## Nb₄C₃N₂ (space group C2/m)
PBEsol results
mean distance from N to its 4 nearest neighbours: 2.160 Å
mean distance from C to its 4 nearest neighbours: 2.160 Å

## V₃Al₃BiSb₂ (space group C2)
PET-OMat-S (machine-learned potential) results
formation energy: 0.05 eV per atom

## GeSi3 (space group Pmc21), (010) surface, 6.7 Å film, hydrogen-capped
HSE06@PBE results
electron affinity: 3.22 eV

## GaAl₃As₃Bi (space group R3m), point defect V_Al (q = 0) (next to 1 As and 3 Bi), relative to the pure elements, supercell of 32 atoms
optB88-vdW results
remark: doubtful: it includes the strain energy of another functional's geometry
formation energy: 0.51 eV

## ordered Zr₀.₅Ti₀.₅Si (space group Pmn2₁), (100)-oriented surface, d_slab = 3.7 Å
PBE results
remark: doubtful: it includes the strain energy of another functional's geometry
surface energy: 1.90 J/m²

## iron(III) tantalate (space group P2₁/c), point defect Oᵢ (q = 0), periodic cell with 36 atoms
PBE results
largest shift of a host atom: 0.742 Å

## Zn₃STe₂ (space group I4̄m2)
HSE06 results
calculated band gap: 1.94 eV

## Hf₂SiGe₃N₈ (space group Cm)
SevenNet-l3i5 (machine-learned potential) results
formation energy: -0.57 eV per atom

## SnGe2SeTe2 (space group P3m1), (11-20) surface, 4.1 Å film
HSE06 results
calculated band gap: 1.08 eV

## MgTiB₄ (space group P6/mmm)
PET-MAD-S 1.6 (machine-learned potential) results
bulk modulus: 151 GPa

## 1T-palladium ditelluride, (101̄0)-oriented surface, d_slab = 17.5 Å
PBEsol results
work function: 4.77 eV

## Ga₂AlPAs₂ (space group P3m1)
PBE+D3(BJ) results
remark: doubtful: it includes the strain energy of another functional's geometry
formation energy: -0.38 eV per atom

## PbGeCSi (space group R3m), (112̄0)-oriented surface, d_slab = 3.8 Å
PBE results
ionization energy: 4.78 eV

## zinc-blende indium nitride, (110)-oriented surface, d_slab = 10.6 Å
r²SCAN+D3(BJ) results
ionization energy: 5.38 eV

## Li₃GaAl₂O₆ (space group C2/m), (100)-oriented surface, d_slab = 13.0 Å
LDA results
remark: doubtful: it includes the strain energy of another functional's geometry
surface energy: 2.49 J/m²

## bcc Fe (space group Im-3m)
revPBE results
magnetic moment: 2.18 μB per atom
experiment: saturation moment per atom = 2.2 μB (bcc)